Simulation summary

1. gallium aluminum phosphide Ga$_2$AlP$_3$ in Imm2: DFT-PBE E$_f$ -0.5 eV atom⁻¹
2. Heusler MnNi$_2$Sb (110) in Fm$\bar{3}$m, 4.2 Å film: DFT (LDA) E$_{surf}$ 1.4 J/m^2
3. vanadium(II) fluoride in P4$_2$/mnm, point defect v$_{\mathrm{V}}^{0}$, 24-atom cell: DFT-PBE net spin magnetization integrated over the cell 19 Bohr magnetons, largest atomic spin magnetic moment 2.633 Bohr magnetons
4. V2RhCoGe2 in Pmn21, (100) surface, 3.7 Å film: vdW-DF-cx (remark: doubtful: it includes the strain energy of another functional's geometry) E$_{surf}$ 2.1 J/m^2